Computed values

r2SCAN+rVV10 predicts that CdSn₅Br₁₂ (C2/m) has a field gradient Vzz (Cd) of 0.94 ×10²¹ V/m² and a field gradient's asymmetry (Cd) of 0.15.
r2SCAN+U+rVV10 gives (NH₄)₂CrF₆ (P3̄m1) an electrons per atom (filled shells, N 2p) of 4.2, a band centre from the valence band top (filled shells, N 2p) of -6.82 eV, an electrons per atom (filled shells, H 1s) of 0.4, a band centre from the valence band top (filled shells, H 1s) of -6.87 eV, an electrons per atom (filled shells, Cr 3d) of 3.7 and a band centre from the valence band top (filled shells, Cr 3d) of -3.27 eV.
r2SCAN+rVV10 predicts that LaAuSb (P3m1) has an absorption of a small sphere in water (400 to 700 nm) of 14 μm²/μm³ and an absorption of a small sphere in water (700 to 1350 nm) of 4.1 μm²/μm³.
DFT (r2SCAN) gives Mg₁₄MnBi (Amm2) an energy of formation of 0.01 eV per atom.
DFT (r2SCAN) gives LiAc₃Fe₂O₉ (P3̄m1) a Curie Weiss temperature of 602 K.
DFT (r2SCAN) predicts that TlCrOsO₆ (P312) has a largest spin moment within a sphere of 2.12 μB.
DFT (r2SCAN) gives BaSr₃Mg (C2/m) a resistivity times mean free path along worst axis of 62.1 ×10⁻¹⁶ Ω m² and a spin polarisation of current of -6 %.
DFT (r2SCAN) gives Ba₃Sc₂H₂O₅ (I4/mmm) an electron density of states mass of 6.8 m_e, an effective density of conduction states at 300 K of 4.4e+20 per cm³, a distance to the next conduction band of 0.00 eV, a hole mass of 2.1 m_e, a hole density of states mass of 5.4 m_e and an effective density of valence states at 300 K of 3.1e+20 per cm³.